Calculated properties

Ba3LaS4 (space group P2/c, no. 13), Vac_Ba^0 center (site 3 of 3), 32-atom simulation cell, with respect to the elemental phases; HSE (remark: doubtful: it includes the strain energy of another functional's geometry); formation energy: 2.4 eV
Fe7Co (space group R-3m, no. 166), Vac_Fe^0 center (site 4 of 4), 32-atom host supercell, Co-rich regime; r²SCAN+rVV10; formation energy: 2.1 eV